DFT results

Crystal, Functional, Remark, Result
"Au2O3(100) [Fdd2] deposited on SrNb2O6(011) [P21/c], lattice match 2", r2SCAN+rVV10 with HSE06 band edges, -, valence band lineup (Au2O3 measured from SrNb2O6) 0.469 eV; conduction band lineup (Au2O3 measured from SrNb2O6) -1.54 eV
P-3m1 TiS2(0001) on P21/c Bi2O3(010), r2SCAN+rVV10 with HSE06 band edges, -, valence band lineup (TiS2 measured from Bi2O3) 0.289 eV; conduction band lineup (TiS2 measured from Bi2O3) -2.16 eV
R-3m RbDyS2(10-14) on P21/c La2SiO5(010), r2SCAN+rVV10 with HSE06 band edges, 4f levels left out, valence band lineup (RbDyS2 measured from La2SiO5) 1.88 eV; conduction band lineup (RbDyS2 measured from La2SiO5) -1.23 eV
P21/c Ba2TiO4(001) on P-421m BaSe3(100), r2SCAN+rVV10 with HSE06 band edges, -, valence band lineup (Ba2TiO4 measured from BaSe3) -1.84 eV; conduction band lineup (Ba2TiO4 measured from BaSe3) 2.07 eV
"AlP(100) [F-43m] deposited on KLaO2(10-14) [R-3m], lattice match 2", r2SCAN+rVV10 with HSE06 band edges, -, valence band lineup (AlP measured from KLaO2) 2.45 eV; conduction band lineup (AlP measured from KLaO2) -0.411 eV
CsGeI3(11-20) [R3m] deposited on SiO2(100) [P41212], r2SCAN+rVV10 with HSE06 band edges, -, valence band lineup (CsGeI3 measured from SiO2) 5.21 eV; conduction band lineup (CsGeI3 measured from SiO2) -1.28 eV
"HfSiO4(101) [I41/amd] deposited on ZrSe2(0001) [P-3m1], lattice match 2", r2SCAN+rVV10 with HSE06 band edges, -, valence band lineup (HfSiO4 measured from ZrSe2) -0.868 eV; conduction band lineup (HfSiO4 measured from ZrSe2) 5.58 eV
Fm-3m SrS(100) on Pnma ThS2(100), r2SCAN+rVV10 with HSE06 band edges, -, valence band lineup (SrS measured from ThS2) 1.14 eV; conduction band lineup (SrS measured from ThS2) 2.91 eV
P-31m Li2ZrF6(10-10) on P42/mnm TiO2(100), r2SCAN+rVV10 with HSE06 band edges, -, valence band lineup (Li2ZrF6 measured from TiO2) -2.13 eV; conduction band lineup (Li2ZrF6 measured from TiO2) 3.48 eV
FeAs2(010) [Pnnm] deposited on ScAlO3(001) [Pnma], r2SCAN+rVV10 with HSE06 band edges, -, valence band lineup (FeAs2 measured from ScAlO3) 2.40 eV; conduction band lineup (FeAs2 measured from ScAlO3) -2.81 eV
InN(0001)A [P63mc] deposited on ZnAl2S4(111) [Fd-3m], r2SCAN+rVV10 with HSE06 band edges, -, valence band lineup (InN measured from ZnAl2S4) 0.0724 eV; conduction band lineup (InN measured from ZnAl2S4) -2.66 eV
C2/m CuNbO3(110) on F-43m InSb(100), r2SCAN+rVV10 with HSE06 band edges, -, valence band lineup (CuNbO3 measured from InSb) -2.04 eV; conduction band lineup (CuNbO3 measured from InSb) 0.110 eV